DD-PBE0 on HSE06 geometries run on AlN, H–Hf defect pair (H_i–Hf_Al), charge -1, spin 1/2, about C1 symmetry, nucleus: Al with 4 N at 1.88 to 1.90 Å, 3.2 Å from the atom with the most spin (remark: the sign means little, as η is near 1) finished: quadrupole coupling eQVzz/h of ²⁷Al = 1.95 MHz
r²SCAN on HSE06 geometries run on α-Al2O3 (R-3c), Ni on Al's site, charge -1, spin 1, about C3 symmetry, nucleus: Al with 6 O at 1.83 to 2.01 Å, 2.76 Å from the atom with the most spin, mean of 3 alike finished: quadrupole coupling eQVzz/h of ²⁷Al = 1.61 MHz, net spin on the atom (in its Voronoi cell) = -0.001 electrons